DFT results

Ni5GeAs2 [Immm] by GGA-PBEsol → lowest ω_opt(Γ) (< 0 if imaginary) 72.39 cm⁻¹
La₃Ru intermetallic [Pnma], Fe on the Ru site (Fe_Ru), 1 out of 8 by r²SCAN → density of states N(E) averaged over approximately E_F ± 0.4 eV 1.050 states/eV per atom
Y₂Au₂Bi intermetallic [P4/mbm] by GGA-PBEsol → lowest ω_opt(Γ) (< 0 if imaginary) 42.82 cm⁻¹
β-Na₂ThF₆, (101̄0) surface plane, 15.6 Å slab by OFR2 → ionization energy 7.68 eV
Ag, substitutional W (W_Ag), 1 out of 27 by r²SCAN → length of lattice vector a 4.101 Å, avg. dopant–NN distance (12 neighbors) 2.878 Å, volume change per atom -0.173 %
Ru3Co3Ge2Si4 [Amm2], neutral Co-on-Ru antisite (next to 4 Co, 2 Ge, 2 Ru and 6 Si), 36-atom cell by r²SCAN → density of states N(E) averaged over approximately E_F ± 0.4 eV 0.286 states/eV per atom, spin polarization near E_F 41.09 %, total magnetization of the cell 9.84 μ_B, maximum local spin moment 1.080 μ_B
CaZn2GaSi [I-4m2] by N12 → density of states N(E) averaged over approximately E_F ± 0.4 eV 0.271 states/eV per atom
ScCuOS [R3̄m], N on the O site (N_O), 1 out of 8 by GGA-PBEsol → theoretical maximum bandgap in the neighbourhood of the Fermi energy 1.060 eV, theoretical E_LUMO − E_HOMO 0.000 eV